First-principles data

PBE0-D3(BJ)//ωB97X-D3(BJ) run on dissociative attachment of a free electron to AlHI (gas phase, products AlH⁻ and I) (remark: not checked against measurements) finished: thermochemical threshold E_th(0 K) = 2.06 eV
transition-state theory on optB88-vdW//r2SCAN+rVV10 run on Pt(111) (clean surface), HfCl4 adsorbed on a full inhibitor layer of 3-hexyne (bound by hexyne → C6H9* + ½ H2; 3.0 per nm²), 1.67 nm² cell (remark: not checked against measurements; with estimated vibrations) finished: Arrhenius activation energy E_a,des for desorption of the intact molecule, T = 250 °C = 0.52 eV, log10(k_des/s⁻¹) for molecular desorption at 150 °C = 10.3, log10(k_des/s⁻¹) for molecular desorption at 250 °C = 11.5, log10(k_des/s⁻¹) for molecular desorption at 350 °C = 12.3
HSE06 on r2SCAN+rVV10 geometries run on 180° (110) wall between ferroelectric domains of Pca21 orthorhombic Zr₀.₇₅Hf₀.₂₅O₂, a twin that exchanges a and b, by the operation (b,-a,-c), cations ordered with one Hf in each 12-atom cell (remark: not checked against measurements; the cell's two walls differ) finished: σ_DW = 477.6 mJ/m², barrier for the whole wall to move one step, with oxygen staying in its cation tetrahedron = 66.7 mJ/m²
ωB97M-V/SMD//B3LYP-D4 run on aqueous-phase scission of the gallium–arsenic bond in Ga(OH)₂(H₂O)-AsH₂ (a molecular model for GaAs) by the OH⁻ ion, 4 further explicit waters, etchant at 1 mol/L, hydrolysis (remark: this method missed its lab check; the change with temperature is unreliable; rough, as its top isn't a saddle; the metal has fewer neighbors than in many solids, so may react far more easily than its film; the metal may hold too few waters; ωB97M-V's barriers on metals are below measured ones) finished: Δ‡G at 80 °C (greatest increase from the reactants or any preceding local minimum) = 81.5 kJ/mol, per-bond log10 TST rate (rate in s⁻¹) for 1 M etchant at T = 80 °C = 0.8
PBEsol ΔSCF on r2SCAN+rVV10 geometries run on hydroxylated monoclinic HfO₂ (1̄11) facet with 2.3 terminal OH and 2.3 μ-OH groups per nm², C atom (in C2H5Zn; bonded to 3 H and C) of the adsorbed product of the step O-H* + ZnEt2 → O-ZnEt* + C2H6, coverage 0.76 per nm² (remark: its lab check passed, but had no case like this; the product may have lower forms) finished: E_B(C 1s) (adsorbate-free surface E_vac = 0, calibrated to one experimental line) = 289.44 eV
r2SCAN run on cubic titanium(III) nitride (Fm3̄m, no. 225), freestanding 0.42-nm-thick (100)-oriented thin film, 2 atomic layers, 300 K, current along [011] (remark: not checked against measurements) finished: G_ball/W (ΔE_F = -0.2 eV) = 6.98 G₀/nm, G_ball/W (ΔE_F = -0.1 eV) = 6.67 G₀/nm, G_ball/W (ΔE_F = +0.1 eV) = 8.97 G₀/nm, G_ball/W (ΔE_F = +0.2 eV) = 9.79 G₀/nm
B3LYP-D4/C-PCM with no outer waters run on aqueous species Cu(S₂O₃)(H₂O)₃⁻, roughly seesaw, singlet, ligand bound by 1 S; ligand, in any protonation state: thiosulfate finished: Cu–S(ligand) distance = 2.216 Å, d_min(Cu–OH2) = 2.055 Å, d_max(Cu–OH2) = 2.391 Å
HSE06 on r2SCAN geometries run on cubic zinc telluride (F4̄3m, no. 216), interstitial-type Frank partial dislocation, Burgers vector 1/3⟨111⟩, line along ⟨110⟩, fault plane (111), lowest core structure found, dipole array with cores 22 Å apart (remark: this method missed its lab check) finished: HOMO position above bulk E_v, both cores considered, bulk bandgap 2.24 eV = 0.48 eV, LUMO energy above the bulk valence-band edge, both cores considered, with a bulk bandgap of 2.24 eV = 1.79 eV
harmonic transition-state theory on r2SCAN+rVV10//rev-vdW-DF2 run on reaction Al(C2H5)2(Cp)* → Al(C2H5)(Cp)* + C2H5* on Al/Ir-terminated IrAl(110) (remark: the same calculation in rev-vdW-DF2 missed its lab check on barriers) finished: log₁₀ of the forward rate constant k_f (s⁻¹) at 200 °C = 9.3, log₁₀ of the forward rate constant k_f (s⁻¹) at 300 °C = 10.1, log₁₀ of the forward rate constant k_f (s⁻¹) at 400 °C = 10.6, log10 of the reverse reaction rate per site in s⁻¹ at unit coverages and 300 °C = 6.4, log10 of the fraction of gas-phase collisions with the surface that lead to reaction at 300 °C = 0.0
scalar-relativistic r2SCAN run on two-atom system of uncharged Cs and Pt in free space, lowest electronic state found, spin-unrestricted finished: difference between the numbers of majority- and minority-spin electrons at 1 Å = 1, difference between the numbers of majority- and minority-spin electrons at 1.1 Å = 1, difference between the numbers of majority- and minority-spin electrons at 1.2 Å = 1, difference between the numbers of majority- and minority-spin electrons at 1.3 Å = 1, difference between the numbers of majority- and minority-spin electrons at 1.4 Å = 1, difference between the numbers of majority- and minority-spin electrons at 1.5 Å = 1
r2SCAN+rVV10 run on P2O5-SiO2 glass with an atomic ratio Si:P of 8:1 (model composition Si₃₂P₄O₇₄), reaction P=O + NH3 → P(NH2)-OH of one molecule with one P=O bond, at one 1.46 Å bond picked as typical, with the attacked P bonded to O at 1.46, O at 1.55, O at 1.57 and O at 1.58 Å, and the double bond's O to 1 P (remark: the glass is a bond-switching model) finished: ZPE correction to the TS energy (relative to the gas-phase molecule and the empty glass) = 0.01 eV, change in zero-point energy on reaction (from the free molecule and the empty glass) = 0.14 eV
PBEsol run on single Rh adatom at a B-type step on Rh(111) with Sb in every other edge site (remark: the adatom is metastable, as it's lower once it enters or rearranges the surface; the added element's arrangement is assumed) finished: distance to the nearest Rh atom at the step's foot = 2.54 Å, q_Bader at the step foot = -0.08 e, absolute Hirshfeld spin moment at the foot of the step = 0.00 μ_B
r2SCAN run on cubic copper (Fm3̄m, no. 225), cleavage fracture on a (111) plane decorated with Al_Cu substitutional defects, 4.52 Al per nm² or 1 per 4 primitive cells of the plane, neutral cell, cut between atomic planes 2.06 Å apart, with Al on the relaxed surface after cleaving finished: Bader charge on Al = 1.33 e, shortest Al-Cu interatomic distance = 2.53 Å, signed perpendicular distance Δz of Al above the outermost atom of the host = 0.12 Å
HSE06 on r2SCAN geometries run on amorphous Ga-Zn oxide (Ga:Zn = 1:2), Zn atom (bonded to 4 O; 2.78 Å from the defect) at an O vacancy (charge +2; the missing O was bonded to 2 Ga and 2 Zn; nearest metals Ga at 2.1 Å, Zn at 2.4 Å, Zn at 2.8 Å, Ga at 3.0 Å and Zn at 3.4 Å) (remark: such values missed their lab check; a learned potential made the glass; includes a lasting rearrangement of the glass) finished: ⁶⁷Zn quadrupole coupling constant (C_Q) = 30.4 MHz
LDA run on wurtzite Zn0.67Mg0.33O with La on 8.33% of the cation sites and compensating vacancies on 4.17% of the cation sites, stress-free, one quasi-random Zn26Mg16La4O48 cell, single domain (remark: not checked against measurements) finished: piezoelectric stress constant e33 = 1.48 C/m², piezoelectric stress constant e31 = -0.69 C/m², piezoelectric stress constant e15 = -0.82 C/m², e31,f = -1.53 C/m²
r2SCAN run on hexagonal tantalum disilicide (P6₂22, no. 180), vacancy-mediated migration of platinum, on Ta's site, paired with a vacancy of Ta, rich limits set by the pure elements or spontaneous vacancies, ignoring other compounds (remark: this method missed its lab check; an upper bound; diffusion in real samples may be far faster) finished: activation energy for diffusion including vacancy formation in the tantalum-rich limit = 8.82 eV, activation energy for diffusion including vacancy formation in the silicon-rich limit = 7.44 eV
r2SCAN ΔSCF on r2SCAN+rVV10 geometries run on silylated SiO₂ (α-cristobalite, (101) face) with 2.4 –OSi(CH₃)₃ and 2.4 residual OH per nm², surface C atom (bonded to 3 H and Si; 1.9 Å below the surface's top heavy atom; one of 2 alike) (remark: its lab check passed, but had no case like this; one of several forms of this termination) finished: C 1s BE (vs. E_vac, one-point calibration to experiment) = 288.60 eV
r2SCAN+rVV10 run on K adatom on free-standing 1L 1H-WS₂ with a WS6 nanopore (one W and all six S bonded to it absent) (remark: not checked against measurements; the empty opening is metastable; leaving the opening costs more) finished: penetration barrier through the sheet from the landing site = 1.41 eV
PBE0-D3(BJ)//ωB97X-D3(BJ) run on unimolecular gas-phase decomposition of Ge(NH₂) to Ge + NH₂ (remark: not checked against measurements; an atom's spin-orbit lowering may be too small) finished: bond cleavage energy at 0 K = 3.60 eV
LDA run on wurtzite-type AlN with lutetium substituted on 16.7% of the cation sites, (0001) film at +3% biaxial strain, one quasi-random Al40Lu8N48 cell, uniform polarization reversal through the layered hexagonal structure (remark: the same calculation in r2SCAN+rVV10 missed its lab check; real films switch at far lower fields) finished: intrinsic E_c from the steepest slope of the path (forward) = 17.5 MV/cm, E_c,int from the path's maximum slope, backward direction = 17.5 MV/cm
ωB97X-V run on the transition state of the gas-phase reaction MoOCl4 + SiF(OH)(OSiH3)2 → Mo(OSiF(OSiH3)2)(OH)Cl4, singlet path; second reactant: a molecular model of a silanol beside a fluoride; surface modeled: silica finished: imaginary frequency magnitude = 1149 1/cm, net charge of the first reactant fragment from Hirshfeld population analysis = 0.13 e
transition-state theory on r2SCAN+rVV10 run on Ru(0001) (clean surface), reaction HfCl4 → HfCl3* + Cl* at a full inhibitor layer of methanesulfonic acid (bound by MeSO3H → CH3SO3* + ½ H2; 5.7 per nm²), 1.57 nm² cell, gas at 10 Pa (remark: not checked against measurements; a product has no bond to the surface, and might desorb; from a constrained structure, not a true saddle; includes a rearrangement of the surface; the inhibitors move aside, over an unknown barrier; the product can fall back, so it assumes a further step that takes 1 s; the top may be a constrained point on the way into the layer; with estimated vibrations) finished: base-10 logarithm of the per-site net rate in s⁻¹ at 150 °C, assuming no competing reactions = -10.5, base-10 logarithm of the per-site net rate in s⁻¹ at 250 °C, assuming no competing reactions = -8.5, base-10 logarithm of the per-site net rate in s⁻¹ at 350 °C, assuming no competing reactions = -8.1
ωB97X-D3(BJ) run on gaseous CF3CH2, name: 2,2,2-trifluoroethyl radical finished: zero-point energy = 1.028 eV, minimum harmonic frequency ω_min = 105 1/cm, largest harmonic wavenumber = 3330 1/cm
PBEsol run on wurtzite-type GaN with gadolinium substituted on 33.3% of the cation sites, stress-free, one quasi-random Ga32Gd16N48 cell, uniform polarization reversal through the layered hexagonal structure (remark: not checked against measurements) finished: switching barrier E_b = 252.3 meV per formula unit, total energy change on polarization reversal with the dopant configuration frozen = 0.8 meV per formula unit